First-principles data

Sn3Y2La3 in P6_3/mcm, neutral Y antisite on the Sn site, periodic cell with 32 atoms by SCAN+rVV10 => density of states N(E) averaged over approximately E_F ± 0.4 eV 0.942 states/eV per atom
AuCuCs2I6 in I4/mmm, (100) surface plane, film thickness 8.1 Å by r2SCAN meta-GGA => calculated band gap 1.1 eV
SrI2 in R-3m, two-dimensional structure, 1-layer-thick film by r²SCAN+D3(BJ) => electron affinity χ 2.5 eV
In8Au in I4/mmm by HISS => density of states N(E) averaged over approximately E_F ± 0.2 eV 0.356 states/eV per atom
Sn4Ir6La in P-6m2, neutral missing Sn atom (9-fold site), periodic cell with 33 atoms by HISS => density of states N(E) averaged over approximately E_F ± 0.4 eV 0.402 states/eV per atom
Sn4PbS5 in I4, (100) surface plane, film thickness 9.1 Å by r²SCAN+SOC (remark: doubtful: it includes the strain energy of another functional's geometry) => surface formation energy 0.1 J/m^2
MoTa2Si2C5 in P3m1, Ta-site Nb (site 1 of 2), 12.5% Nb-doped by DFT (PBEsol) => density of states N(E) averaged over approximately E_F ± 0.4 eV 0.436 states/eV per atom
NbSe in P-6m2 by SevenNet-l3i5 (machine-learned potential) => mean atomic volume 19 Å3/atom
LaRu2B2, (010) film, about 9 Å thick, with Y for the outermost La by BEEF-vdW => electron work function 4.4 eV
CuCaO2 in Cmcm, O-site Se (3-fold site), sublattice concentration 1/16 by r2SCAN meta-GGA => density of states N(E) averaged over approximately E_F ± 0.4 eV 0.205 states/eV per atom
ordered Cd0.4Hg0.4Zn0.2Se0.8S0.2 in Cm by HSE06 hybrid DFT => formation energy referenced to the Cm phases of Cd2Hg2ZnS5 and Cd2Hg2ZnSe5 4.719 meV atom⁻¹
H6PNO4 in I-42d, P-site Si, sublattice concentration 1/4 by mBEEF (remark: doubtful: the cell's symmetry or starting geometry may have kept it from a lower structure) => calculated maximum gap around the Fermi energy 5.583 eV, calculated highest occupied to lowest unoccupied eigenvalue gap 0.000 eV [measured: undoped H6PNO4 (I-42d): optical gap = 6.8 eV (approximate one-photon absorption edge)]
La2Y2Ge2O in I4/mmm, (100) surface, 9.1 Å film by r²SCAN+D3(BJ)-ATM => electron work function 3.0 eV
SnCd3K2P4 in Cm by DFT (PBEsol) => formation energy -0.3 eV/atom
Si11C in Pmm2, Si-site Sn (site 5 of 7), sublattice concentration 1/44 by r²SCAN+SOC (remark: doubtful: it includes the strain energy of another functional's geometry) => substitution energy E_sub 0.9 eV
Sn4Ga2In5 in C2/m, Sn-site Pb (8-fold site), sublattice concentration 1/12 by WC (remark: doubtful: it includes the strain energy of another functional's geometry) => substitution energy E_sub 0.1 eV
Al2Mo4WTa in R-3m, (11-20) surface plane, film thickness 11.1 Å by HSE06 hybrid DFT (remark: doubtful) => density of states N(E) averaged over approximately E_F ± 0.2 eV 0.768 states/eV per atom
AgTeF6 in Fm-3m, (001) surface, 8.6 Å film by r2SCAN meta-GGA => density of states N(E) averaged over approximately E_F ± 0.2 eV 0.296 states/eV per atom
MnW2B2 in P4/mbm, Mn-site Re, sublattice concentration 1/6 by DFT-LDA (remark: not the ground state) => density of states N(E) averaged over approximately E_F ± 0.4 eV 0.575 states/eV per atom, near-E_F spin polarization 12.76 %, total magnetization of the cell 9.075 Bohr magnetons, largest single-site spin moment (m_max) 1.680 Bohr magnetons
In4PtIrSc2 in Amm2, neutral missing Sc atom (next to 2 Ir), periodic cell with 24 atoms by DFT (PBEsol) => density of states N(E) averaged over approximately E_F ± 0.4 eV 0.515 states/eV per atom
Hf3Ti5C2N4 in P1 by r2SCAN meta-GGA => ρ_calc 8.419 g/cc, mean nearest-neighbour distance 2.115 angstrom, cell length a 5.954 angstrom, unit-cell parameter b 5.988 angstrom, c-axis length 6.148 angstrom, average bond length from Hf to its 4 closest atoms 2.200 angstrom
Zn5Ag4Pd in P4/mmm, (101) surface plane, film thickness 9.1 Å by DFT (PBEsol) => density of states N(E) averaged over approximately E_F ± 0.2 eV 0.317 states/eV per atom
Zr2Co3Al in P63/mmc by EAM (force field) => elastic tensor component C44 35.35 GPa, Poisson's ratio ν_H in the Hill approximation 0.353, polycrystalline longitudinal sound velocity 5.263 km s⁻¹, S-wave velocity of the polycrystalline material 2.511 km s⁻¹, θ_D from elastic constants 340.4 K
Pb7Se3Te4 in Cm, Pb-site Cd (site 2 of 7), sublattice concentration 1/21 by DFT (PBEsol) => cell length a 7.681 angstrom, unit-cell parameter b 4.441 angstrom, c-axis length 25.47 angstrom, mean distance between the dopant and its 6 nearest neighbours 2.973 angstrom, change in average atomic volume -0.963 %
TiBi2FeO6 in R3, neutral Bi vacancy (site 2 of 2), 30-atom cell, from the pure elements by TM (remark: doubtful: it includes the strain energy of another functional's geometry) => E_form 2.5 eV
wurtzite AlP, (11-20) surface plane, film thickness 7.7 Å by HSE06@PBE => electron affinity χ 3.6 eV
Zn2CaRb2Se4 in C2/m, (010) surface plane, film thickness 8.2 Å by r²SCAN+rVV10 => calculated smallest direct gap 1.570 eV
CoSeBr in C2/m, two-dimensional structure, 2-layer-thick film by r²SCAN+rVV10 => ionization potential (IP) 5.8 eV
CuAg4 in I4/mmm by DFT (PBEsol) => density of states N(E) averaged over approximately E_F ± 0.4 eV 0.256 states/eV per atom
Cu4Co, slab cut parallel to the (0001) plane, ~10 Å slab cut parallel to {111} of the cubic parent structure, with Ag occupying the outermost Cu sites by DFT (PBEsol) => density of states N(E) averaged over approximately E_F ± 0.2 eV 0.552 states/eV per atom, near-E_F spin polarization -41.99 %, largest single-site spin moment (m_max) 1.543 Bohr magnetons
Cr3TlSe5 in P-1, Cr-site Ni (site 3 of 4), sublattice concentration 1/12 by r2SCAN meta-GGA (remark: doubtful: it includes the strain energy of another functional's geometry) => substitution energy E_sub 1.8 eV
ordered Pb4Se2.5S0.5 in C2/m by r2SCAN meta-GGA => mean atomic volume 30 Å3/atom